DFT results

| Formula | Theory | Remark | E_th (thermochemical, 0 K) [eV] |
|---|---|---|---|
| gas-phase dissociative electron attachment e⁻ + MoPhF5 → MoPhF4⁻ + F | PBE0-D3(BJ)//ωB97X-D3(BJ) | not checked against measurements | 0.15 |
| gas-phase ion-pair formation e⁻ + SnH2(vinyl) → SnH(vinyl)⁺ (rearranged) + H⁻ + e⁻ | CCSD(T)//ωB97X-D3(BJ) | not checked against measurements | 7.87 |
| gas-phase dissociative electron attachment e⁻ + AuMe3 → AuMe2 + CH3⁻ | r2SCAN-D4//ωB97X-D3(BJ) | not checked against measurements | 1.69 |
| gas-phase dissociative ionization e⁻ + Sn(O)Me2 → Sn(O)Me⁺ (rearranged) + CH3 + 2 e⁻ | r2SCAN-D4//ωB97X-D3(BJ) | not checked against measurements | 7.60 |